Computed values

SrMgSn (space group Pnma), (001) surface, 17.5 Å film
functional: r²SCAN
average nearest-neighbor distance: 3.065 Å
extent of the slab's atomic coordinates along the surface normal: 16.58 Å
minimum nearest-neighbour distance: 2.823 Å

Ga$_4$Si$_2$SeS (space group No. 82)
functional: PBEsol
calculated band gap: 1.09 eV

CeCu2In (space group Fm-3m), Au at the Cu position (AuCu), 1 in 16
functional: r²SCAN
remark: doubtful
near-E$_F$ spin polarization: 55.80 %
total spin magnetic moment of the cell: 6.615 μB
maximum atom-resolved spin moment: 0.803 μB

Zr$_3$Ti$_3$Ta$_2$N$_2$ (space group No. 69)
functional: HSEsol
remark: doubtful: the cell and its end members may not have kept one structure
energy relative to the composition-weighted average of Ti$_3$TaN and Zr$_3$TaN in their Pm$\bar{3}$m forms: 27.96 meV per atom

V$_3$B$_2$ (space group No. 127), (101) slab, 5.3 Å thick
functional: r²SCAN
average nearest-neighbor distance: 2.021 Å
extent of the slab's atomic coordinates along the surface normal: 4.593 Å
minimum nearest-neighbour distance: 1.731 Å

CdAs2 (space group I4122), Cu substituting for Cd, 1 in 8
functional: HSE06
calculated largest E$_g$ near the Fermi energy: 0.868 eV
calculated HOMO-LUMO energy gap ΔE$_{HL}$: 0.000 eV
experiment: undoped CdAs2 (I4122): band gap = 1.0 eV (298 K)

CdCl2-type nickel dioxide, two-dimensional crystal, 1 ML
functional: PBEsol+DMFT
calculated band gap: 1.53 eV

rock salt indium monotelluride, substitutional zinc on the indium site, substituted fraction x = 1/16
functional: PBEsol
remark: doubtful
substitution energy E$_{sub}$: 0.25 eV

Pt3Si (space group Pnma)
functional: r²SCAN
unit-cell parameter a: 5.652 Å
lattice parameter b: 7.569 Å
cell parameter along the c axis: 5.551 Å

MgMnSi (space group No. 129), (100) slab, 5.7 Å thick
functional: r²SCAN
DOS near E$_F$ (about ±0.2 eV): 0.400 states/eV per atom
near-E$_F$ spin polarization: 3.03 %
maximum atom-resolved spin moment: 3.672 μB

ZrSe5 (space group Cmcm)
functional: vdW-DF2
mean atomic volume: 29.8 Å³/atom

BaZnCO$_3$F$_2$ (space group No. 176), substitutional boron on the carbon site, x_B = 25%
functional: AM05
total spin magnetic moment of the cell: 0.997 μB
maximum atom-resolved spin moment: 0.269 μB

AuInSb (space group No. 156), (11$\bar{2}$0) slab, 6.1 Å thick
functional: HSE06
calculated band gap: 0.00 eV

CsNa$_2$F$_3$ (space group No. 71), substitutional bromine on the fluorine site (6-fold site), substituted fraction x = 1/15
functional: HSE06
substitution energy E$_{sub}$: 2.45 eV

Ti2NbZn3 (space group P4/mmm)
functional: PBEsol
enthalpy of formation: -0.18 eV/atom

Ru4Ir (space group R-3m), (10-11) surface, 9.2 Å film
functional: r²SCAN+SOC
workfunction: 4.56 eV

InAl$_5$N$_3$P$_3$ (space group No. 156), substitutional silicon on the nitrogen site (site 1 of 3), substituted fraction x = 1/12
functional: TM
DOS near E$_F$ (about ±0.4 eV): 0.053 states/eV per atom

WCoPt$_2$ (space group No. 139), (100) slab, 5.7 Å thick
functional: PBEsol
remark: doubtful
DOS near E$_F$ (about ±0.2 eV): 1.305 states/eV per atom
near-E$_F$ spin polarization: -32.83 %

gold, substitutional rhodium atom, substituted fraction x = 1/27
functional: MN15-L
remark: doubtful
DOS near E$_F$ (about ±0.4 eV): 0.255 states/eV per atom

Ru$_3$Sn$_7$ (space group No. 229), substitutional indium on the tin site (7-fold site), substituted fraction x = 1/28
functional: HSE06
remark: doubtful
substitution energy E$_{sub}$: 0.48 eV

Ta$_4$NbV$_3$C$_4$ (space group No. 156), neutral carbon self-interstitial, 48-atom simulation cell, with respect to the elemental phases
functional: LDA
remark: doubtful: it includes the strain energy of another functional's geometry
defect formation energy: -1.06 eV

Ta$_2$Mo (space group No. 164), substitutional zirconium on the tantalum site (next to 6 Mo and 2 Ta), substituted fraction x = 1/24
functional: r²SCAN
unit-cell parameter a: 4.617 Å
cell parameter along the c axis: 5.592 Å
⟨d$_{NN}$⟩ (dopant site, 8-fold coordination): 2.866 Å
atomic volume change ΔΩ/Ω$_0$: 0.597 %

A15 V$_3$Pd, substitutional titanium on the palladium site, substituted fraction x = 1/8
functional: PBEsol
substitution energy E$_{sub}$: 0.32 eV

copper bismuthate (space group No. 139)
functional: PBEsol
DOS near E$_F$ (about ±0.4 eV): 0.331 states/eV per atom